Calculated properties

MgRuAs (P4/nmm, No. 129)
functional: r2SCAN
ρ: 6.53 g/cm^3
energy relative to competing phases: 56 meV/atom
cohesive energy of the solid: 4.09 eV atom⁻¹
DOS(E$_F$): 0.64 per eV per atom

La2AgO4 (Cmce)
functional: r2SCAN
ρ: 6.88 g/cm^3
energy relative to competing phases: -13 meV/atom
cohesive energy of the solid: 5.89 eV atom⁻¹
DOS(E$_F$): 0.11 per eV per atom